Within LDA, HfO2:(Ca,Ta) in the polar Pca2₁ phase, on 6.25% and 12.5% of cation sites respectively (σ = 0, Hf26Ta4Ca2O64 SQS (one configuration), homogeneous P reversal through P4_2/nmc) (remark: not checked against measurements) is found to have a polarization reversal barrier of 62.8 meV per formula unit, an energy of the switched state relative to the initial state, with the dopant sites unchanged of -13.4 meV per formula unit and a spontaneous polarization P_s (half the switched charge along c) of 56.3 μC cm⁻².

polar o-HfO2 with 3.12% of the cations replaced by Be and 1.56% of the O sites left vacant as compensation ((111)-oriented film at +2% epitaxial strain, biaxial, one Hf31BeO63 special quasirandom structure, uniform switching through the t-phase) was studied in r2SCAN+rVV10 (remark: not checked against measurements; the tetragonal structure is distorted), where its polarization reversal barrier equals 53.3 meV per formula unit, its energy of the switched state relative to the initial state, with the dopant sites unchanged equals 14.5 meV per formula unit, its spontaneous polarization P_s (half the switched charge along c) equals 43.9 μC cm⁻² and its out-of-plane P_s equals 25.1 μC cm⁻².